| crystal | space group | method | result |
|---|---|---|---|
| In<sub>3</sub>Ta<sub>2</sub>Sc | Cmmm | PET-MAD-S 1.6 (machine-learned potential) | arithmetic mean of the Voigt and Reuss shear moduli 35.57 GPa; Young's modulus E in the Hill approximation 94.97 GPa; Poisson's ratio from the Hill-averaged bulk and shear moduli 0.335; speed of sound (longitudinal, polycrystalline) 3.743 km s⁻¹; S-wave velocity of the polycrystalline material 1.865 km s⁻¹; Debye temperature from elastic constants 228.3 K |
| CdAg<sub>2</sub>AuSc<sub>4</sub> | R-3m | PET-OMAD-S (machine-learned potential) | lowest ω<sub>opt</sub>(Γ) (< 0 if imaginary) 41.52 cm⁻¹ |